First-principles data

With a mean-field microkinetic model on r2SCAN+rVV10//rev-vdW-DF2 (worse than guessing on published processes), we obtain for thermal ALD of Ir on Ir(111) from Ir(CH2CHCHCH2)Cp, then CH3CH2I, then H2 (doses: 10 Pa for 2 s then 100 Pa for 10 s then 100 Pa for 10 s, with 5 s purges) (remark: this model missed its lab check; the model has no sink for the precursor's carbon, so any that stays limits growth; no growth of Ir; that may be false, as this functional puts deposition too far uphill; not yet steady) a net growth per cycle (GPC) of Ir at 200 °C of 0.0058 atoms/nm².